Simulation summary

WCo2Ni in I4/mmm was studied in r2SCAN meta-GGA, where its bulk modulus equals 217 GPa.
Within r2SCAN meta-GGA, Ba2PtZn3 in Fmmm is found to have a plasma frequency of 3.85 eV, a rms Fermi velocity of 5.20 ×10⁵ m/s, a resistivity times mean free path of 18.8 ×10⁻¹⁶ Ω m², a lowest plasma frequency of 3.27 eV, a highest plasma frequency of 4.11 eV and a resistivity times mean free path along best axis of 17.2 ×10⁻¹⁶ Ω m².
Within r2SCAN+rVV10, Ba2LaMnSe5 in Cmc2_1, orthorhombic is found to have a gap slope with pressure of 10.7 meV/GPa, a calculated gap slope with log volume of -0.42 eV, a calculated least direct gap slope with log volume of -0.31 eV, a log moment slope with log volume of -0.02 and a hydrostatic bulk modulus of 38.6 GPa.
Within r2SCAN + spin-orbit coupling, CaZrO3 (calcium zirconium trioxide) in Cmcm, orthorhombic is found to have a valence spin splitting of 0.00 meV, a valence spin splitting coefficient α of 0.00 eV Å, a conduction spin splitting of 0.00 meV and a conduction spin splitting coefficient α of 0.00 eV Å.
CoTaO4 in P2/c, monoclinic was studied in r2SCAN+U, where its gap slope with pressure equals 5.9 meV/GPa, its calculated gap slope with log volume equals -1.35 eV, its calculated least direct gap slope with log volume equals -1.72 eV and its hydrostatic bulk modulus equals 230 GPa.
Within r2SCAN meta-GGA, Y3Cu2Si3 in Cmcm is found to have an interband ε2 (3 eV) of 9.1 and an interband ε2 (5 eV) of 9.4.
Within r2SCAN+U, Ba3Fe2TeO9 in P6_3mc, hexagonal is found to have a volume of 13.8 Å³/atom.
Within r2SCAN meta-GGA, La3Co2Si2N3 in I4/mmm is found to have a volume of 15.8 Å³/atom.
Within r2SCAN meta-GGA, CsCu2H3 in Cmcm, orthorhombic is found to have a formation energy of -0.10 eV/atom.
CrCmO4Cl in C2/m, monoclinic was studied in r2SCAN meta-GGA, where its nearest neighbours (Cr–O) equals 1.61 Å, its nearest neighbours (Cm–O) equals 2.38 Å and its nearest neighbours (Cm–Cl) equals 2.76 Å.
Within r2SCAN+U, MgTi11O20 in Pm, monoclinic is found to have a hole mass (along b) of 4.1 m_e.
Bi4V2O11 in P2_1/c, monoclinic was studied in r2SCAN meta-GGA, where its electrons per atom (filled shells, O 2p) equals 4.9 and its band centre from the valence band top (filled shells, O 2p) equals -2.42 eV.
Within r2SCAN meta-GGA, Cm4Se7S in P1 is found to have a mean Bader charge (Cm) of 1.79 e, a mean Bader charge (Se) of -0.84 e and a mean Bader charge (S) of -1.26 e.
Sc2PtCuGa4 in Amm2, orthorhombic was studied in r2SCAN meta-GGA, where its mean Bader charge (Sc) equals 1.57 e, its mean Bader charge (Pt) equals -1.72 e, its mean Bader charge (Cu) equals -0.74 e and its mean Bader charge (Ga) equals -0.17 e.
Within r2SCAN meta-GGA, Y4Cu6MnS10 in P-1, triclinic is found to have a band centre from the valence band top (filled shells, S 3p) of -3.71 eV.
Within r2SCAN meta-GGA, Ho2MgGe2 in P4/mbm, tetragonal is found to have a formation energy of -0.88 eV/atom.